DFT results

Within ωB97M-V//ωB97X-D3(BJ), the gas-phase dissociation AlMe3(SMe2)⁻ (in loosely held pieces) → AlMe2(SMe2) + CH3⁻ (remark: not checked against measurements) is found to have a dissociation energy at 0 K of 3.98 eV.

Within ωB97M-V//ωB97X-D3(BJ), the gas-phase dissociation InBr3(SMe2)⁻ → InBr2(SMe2) + Br⁻ (remark: not checked against measurements) is found to have a dissociation energy at 0 K of 1.78 eV.